First-principles data

## a-Ga-Zn-O (cation ratio Ga:Zn = 1:2), Zn atom (bonded to 4 O; 3.14 Å from the defect) at an O vacancy holding one H (charge +1; as H on metal; the missing O was bonded to 1 Ga and 3 Zn; nearest metals Zn at 1.8 Å, Zn at 1.9 Å, Zn at 2.8 Å, Ga at 3.0 Å and Zn at 3.2 Å)
r²SCAN results
remark: such values missed their lab check; a learned potential made the glass; includes a lasting rearrangement of the glass
⁶⁷Zn NQCC (C_Q): -36.5 MHz
asymmetry parameter η of the electric field gradient tensor: 0.72

## amorphous In-Zn oxide (In:Zn = 1:2), Zn atom (bonded to 5 O; 3.14 Å from the defect) at an O vacancy (charge 0; the missing O was bonded to 2 In and 2 Zn; nearest metals Zn at 1.5 Å, Zn at 1.6 Å, In at 2.3 Å, In at 2.6 Å and Zn at 2.9 Å)
LAK on r2SCAN geometries results
remark: such values missed their lab check; a learned potential made the glass
⁶⁷Zn NQCC (C_Q): 14.3 MHz

## a-In-Zn-O (cation ratio In:Zn = 1:5), Zn atom (bonded to 4 O; 3.12 Å from the defect) at interstitial H (charge -1; as a hydroxyl; nearest metals Zn at 2.4 Å, Zn at 2.4 Å, Zn at 2.5 Å, Zn at 2.6 Å and Zn at 2.6 Å)
HSE06 on r2SCAN geometries results
remark: such values missed their lab check; a learned potential made the glass; it may ionize in a larger cell; metals trap two of the electrons, and in HSE06 such forms are almost never as stable as charge +1; includes a lasting rearrangement of the glass
⁶⁷Zn NQCC (C_Q): -13.6 MHz

## a-Ga-Zn-O (cation ratio Ga:Zn = 1:5), Zn atom (bonded to 5 O; to 4 O without the defect; 3.57 Å from the defect) at interstitial H (charge -1; as a hydroxyl; nearest metals Zn at 2.4 Å, Zn at 2.6 Å, Zn at 2.7 Å, Zn at 2.7 Å and Zn at 2.7 Å)
LAK on r2SCAN geometries results
remark: such values missed their lab check; a learned potential made the glass; metals trap two of the electrons, and in HSE06 such forms are almost never as stable as charge +1; includes a lasting rearrangement of the glass
⁶⁷Zn NQCC (C_Q): 23.9 MHz

## amorphous In-Ga-Zn oxide (In:Ga:Zn = 1:3:6), Zn atom (bonded to 4 O; 3.65 Å from the defect) at interstitial H (charge +1; as a hydroxyl; nearest metals Ga at 2.4 Å, Ga at 2.5 Å, Zn at 2.6 Å, Zn at 2.7 Å and Ga at 2.9 Å)
LAK on r2SCAN geometries results
remark: such values missed their lab check; a learned potential made the glass
⁶⁷Zn NQCC (C_Q): 24.4 MHz

## a-Ga-Zn-O (cation ratio Ga:Zn = 1:1), Zn atom (bonded to 4 O; 3.49 Å from the defect) at an O vacancy with one H 2.5 Å away (charge -1; as H on metal; the missing O was bonded to 1 Ga and 2 Zn; the metals nearest to the vacant site are Ga at 1.6 Å, Zn at 1.7 Å, Zn at 2.2 Å, Ga at 2.9 Å and Ga at 3.3 Å)
r²SCAN results
remark: such values missed their lab check; a learned potential made the glass; metals trap two of the electrons
⁶⁷Zn NQCC (C_Q): 23.5 MHz
asymmetry parameter η of the electric field gradient tensor: 0.76

## amorphous mixed oxide of indium, gallium and zinc in the atomic proportions 2:1:3, Zn atom (bonded to 4 O at 1.90 to 2.04 Å), defect-free, quenched sample 3
HSE06 on r2SCAN geometries results
remark: such values missed their lab check; a learned potential made the glass
⁶⁷Zn NQCC (C_Q): 22.9 MHz

## amorphous In-Ga-Zn oxide (In:Ga:Zn = 3:1:2), Zn atom (bonded to 4 O; 2.83 Å from the defect) at interstitial H (charge +1; as a hydroxyl; nearest metals Zn at 2.4 Å, Zn at 2.5 Å, Zn at 2.7 Å, Zn at 2.8 Å and Ga at 3.1 Å)
r²SCAN results
remark: such values missed their lab check; a learned potential made the glass
⁶⁷Zn NQCC (C_Q): -14.1 MHz
asymmetry parameter η of the electric field gradient tensor: 0.81

## a-Ga-Zn-O (cation ratio Ga:Zn = 2:1), Zn atom (bonded to 4 O; 3.98 Å from the defect) at an O vacancy holding one H (charge +1; as H on metal; the missing O was bonded to 2 Ga and 1 Zn; nearest metals Ga at 1.7 Å, Zn at 1.8 Å, Ga at 3.0 Å, Zn at 3.3 Å and Ga at 3.5 Å)
r²SCAN results
remark: such values missed their lab check; a learned potential made the glass
⁶⁷Zn NQCC (C_Q): 15.6 MHz
asymmetry parameter η of the electric field gradient tensor: 0.40

## a-In-Zn-O (cation ratio In:Zn = 2:1), Zn atom (neighbours O at 1.91, 1.92, 1.93 and 2.16 Å; nearest metal Zn at 2.71 Å; 2.91 Å from the defect) at an O vacancy (charge +2; the missing O was bonded to 3 In and 1 Zn; nearest metals In at 2.3 Å, In at 2.5 Å, In at 2.6 Å, In at 2.8 Å and Zn at 2.9 Å)
LAK on r2SCAN geometries results
remark: such values missed their lab check; a learned potential made the glass; includes a lasting rearrangement of the glass
⁶⁷Zn NQCC (C_Q): 26.8 MHz
asymmetry parameter η of the electric field gradient tensor: 0.44

## a-In-Zn-O (cation ratio In:Zn = 1:3), Zn atom (bonded to 4 O; 3.94 Å from the defect) at an O vacancy (charge 0; the missing O was bonded to 4 Zn; nearest metals Zn at 1.2 Å, Zn at 1.5 Å, Zn at 2.6 Å, Zn at 3.0 Å and Zn at 3.0 Å)
HSE06 on r2SCAN geometries results
remark: such values missed their lab check; a learned potential made the glass; it may ionize in a larger cell; includes a lasting rearrangement of the glass
⁶⁷Zn NQCC (C_Q): -13.1 MHz